Computed values

the reaction Al(iPr-amd)(CH3)2* → Al(iPr-amd)(CH3)* + CH3* on Co(0001), iPr-amd: N,N'-diisopropylacetamidinate by RPBE//rev-vdW-DF2 (remark: no saddle, as the path falls straight to the products; the reactant is unbound in this method, so this means little) → energy of the proposed path's top above the adsorbed reactant 1.78 eV
Hf at an Ru site in a-Ru70Ta30, averaged over sites by RPBE on r2SCAN geometries (remark: not checked against measurements; a learned potential made the glass; only 2 sites gave a value; sites were chosen for an easy hop of the host's atom) → barrier to hop into a neighbouring Ru vacancy 0.22 eV